First-principles data

Si substituted for Cu at the metastable coincidence heterointerface between Al-terminated (001)-oriented θ-CuAl₂ and N-terminated (0001)-oriented WC-prototype TaN, 1 solute per 1.08 nm², 3:15 surface unit cell match, twist angle 15°, TaN strain 0.1% and -3.7%
functional: r2SCAN
remark: not checked against measurements; an idealized interface, with no sites tried inside the TaN; the clean interface may be only metastable; a lower structure may exist; the fracture surfaces are metastable; a lower, rearranged form isn't counted; may depend strongly on the coverage; the conductor would break within itself first
free-surface segregation energy from a substitutional site in bulk CuAl2 (negative if bound) (solute on the CuAl2 fracture surface): 0.20 eV